[optB86b-vdW] Ge3MnNi4 (Im-3m, cubic) (remark: not the ground state): electronic density of states near the Fermi level (within about 0.2 eV) = 0.619 states/eV per atom, spin polarisation of the electronic states near the Fermi level = -6.82 %, highest spin moment of any atom = 3.349 μ_B
[PET-OMat-S (machine-learned potential)] B5N3PAs (Imm2), at 4 GPa: mean phonon thermal conductivity κph at a temperature of 300 K = 72.22 W m-1 K-1, isotropic average of the lattice thermal conductivity tensor at 300 K in the absence of isotopic disorder = 75.78 W m-1 K-1
[hybrid DFT (HSE06)] CMn3Zn (Pm-3m, cubic): mean atomic volume = 13.5 Å3/atom
[rVV10] GeIBr (C2/m): wavenumber of the lowest-lying optical phonon at the Brillouin zone centre (negative if imaginary) = 44.29 cm-1